Simulation summary

When an O atom (bonded to 1 In, 2 Ga and 1 Zn; 3.08 Å from the defect) at an O vacancy holding one H (charge +1; as H on metal; the missing O was bonded to 2 Ga and 1 Zn; nearest metals Ga at 1.8 Å, Zn at 1.8 Å, Ga at 2.9 Å, Zn at 3.8 Å and Ga at 3.9 Å) in InGaZnO4 with an amorphous structure is calculated with DFT (r2SCAN) (remark: not checked against measurements; a learned potential made the glass; without the cell's charged background, about 0.2 eV higher per unit of positive charge; with the core hole its sign may differ), the initial-state O 1s binding-energy shift (relative to its element's mean in the defect-free film) is 0.65 eV and the initial-state O 1s binding-energy shift (relative to the same atom without the defect) is 0.12 eV.